DFT results

When the second transition state in the aqueous cleavage of the Zn-O bond of Zn(OH)(H2O)2-OGa(OH)2(H2O) (a cluster model of an oxide of In, Ga, Zn or Sn, such as IGZO or ITO) by HF with H3O⁺ (3 further explicit waters, etchant at 1 mol/L, its parts already together, a path on which the metal first binds the new group; at this point: Zn-O breaks) is calculated with B3LYP-D4/C-PCM, the length of the Zn–O bond to the leaving group is 2.711 Å and the imaginary frequency (absolute value) is 93 cm-1.